Computed values

Within r2SCAN, Pt4As7N (space group R3) (remark: doubtful: it includes the strain energy of another functional's geometry) is found to have a formation energy referenced to the Pa-3 phases of PtN2 and PtAs2 of 150.7 meV/atom.